* reduced-density amorphous InGaZnO4 (ρ = 5.24 g cm⁻³), In atom (with a share of the trapped electrons; neighbours O at 2.13, 2.14, 2.21 and 2.24 Å; nearest metal In at 2.81 Å; 1.72 Å from the defect) at an O vacancy (charge 0; the missing O was bonded to 2 In and 1 Ga; nearest metals In at 1.7 Å, In at 1.8 Å, Ga at 2.2 Å, Ga at 2.9 Å and In at 3.4 Å): HSE06 ΔSCF on r²SCAN geometries (remark: not checked against measurements; a learned potential made the glass) EB(In 3d) − ⟨EB(In 3d, defect-free film)⟩ -0.70 eV